Within DFT-LDA, rhombohedral Pd3Ni3AgAu2In6 in No. 146 is found to have a density of states within about 0.4 eV of the Fermi energy of 0.483 states/eV per atom. D1a MoNi4 was studied in DFT-LDA, where its density of states within about 0.4 eV of the Fermi energy equals 1.075 states/eV per atom. rhombohedral HfNbVMoO6 in No. 146 was studied in r2SCAN meta-GGA (remark: doubtful: the run may have ended in a false, metastable or unconverged electronic or spin state), where its density of states within about 0.4 eV of the Fermi energy equals 0.512 states/eV per atom, its spin polarization near EF equals 33.61 % and its max. atomic spin moment ms equals 2.398 μB. Within HISS, Pt3AgAuCu2 in P1 is found to have a density of states within about 0.4 eV of the Fermi energy of 0.320 states/eV per atom.